InGaZnO₄ with an amorphous structure, O atom (neighbours Zn at 2.03 Å (which has 5 O), In at 2.04 Å (4 O), Zn at 2.04 Å (4 O), Zn at 2.15 Å (4 O); 2.38 Å from the defect) at an O vacancy holding one H (charge +1; as H on metal; the missing O was bonded to 1 In, 1 Ga and 1 Zn; nearest metals Ga at 1.8 Å, Zn at 2.1 Å, In at 2.4 Å, Zn at 3.0 Å and Ga at 3.5 Å)
functional: r2SCAN meta-GGA
remark: not checked against measurements; a learned potential made the glass; includes a lasting rearrangement of the glass; without the cell's charged background, about 0.2 eV higher per unit of positive charge; with the core hole its sign may differ
O 1s XPS binding energy shift (initial-state approximation) referenced to the mean of all O sites in the defect-free film: 0.52 eV
O 1s binding energy shift without final-state effects, relative to the same atom in the absence of the defect: 0.83 eV